Computed values

According to HSE06+D3(BJ), C$_2$Br$_3$N (P2$_1$/c) (at p = 1.5 GPa) has a mean electron mass of 2.05 m_e.
According to vdW-DF-C09, Li$_7$TaO$_6$ (R3) (shear strain of +1.5% between the [11-20] and [1-100] directions) (remark: doubtful) has a mean electron mass of 2.50 m_e.